Computed values

Compound & Method & Remark & Shortest bond from adsorbate B to surface Mo [Å] & Shortest bond from adsorbate H to surface Mo [Å] & Shortest bond from adsorbate Br to surface Mo [Å] & B-H bond length within the adsorbate [Å] & B-Br bond length within the adsorbate [Å] \\
\hline
BHBr adsorbed on the Mo (321) facet & rev-vdW-DF2 & some starts fell apart, so it may be short-lived & 2.17 & 2.06 & 2.77 & 1.26 & 2.10 \\